Simulation summary

monoclinic Mn5NiSi6 (space group P2_1, #4)
functional: r2SCAN
volume: 11.6 Å³ per atom

MnAlB3O7 (space group Cmme)
functional: r2SCAN+U
volume: 8.2 Å³ per atom

triclinic BiSbF (space group P1, #1)
functional: r2SCAN+rVV10
volume: 24.3 Å³ per atom

monoclinic V11Mn8Al5 (space group C2/m, #12)
functional: r2SCAN
volume: 13.7 Å³ per atom